Calculated properties

Within r²SCAN+rVV10, the reaction Na-O + HF → Na-F + H-O of one molecule with one Na-O bond in Na2Si2O5 with an amorphous structure (at one 2.2 Å bond picked for a low transition state and for a low product, with the attacked Na bonded to 3 O, and the leaving O to 1 Si and 2 Na at angles of 87° and 145° to the bond, before the molecule comes) (remark: a learned potential made the glass) is found to have a QTAIM charge of the attacked Na center of 0.89 e and a Bader charge of the leaving oxygen of -1.62 e.